Computed values

With SevenNet-l3i5 (machine-learned potential), we obtain for 2H-VSe2 (P63/mmc) (remark: doubtful: it includes the strain energy of another functional's geometry) a total energy relative to the octahedrally coordinated 1T polytype of -48.77 meV per atom. With DFT-PBEsol, we obtain for N12 Nb5 Ta5 (P321) a mass per unit volume of 10.66 g/cm3, an average nearest-neighbor distance of 2.129 Å, a length of lattice vector a of 5.176 Å, a c of 10.32 Å and a mean distance between the niobium site and the 6 closest atoms of 2.159 Å.